Computed values

* Be2SSe (P-4m2, #115), +1% isotropic strain within the (100) plane: PET-OMAD-S+D3(BJ) (machine-learned potential) mean atomic volume 15 Å3/atom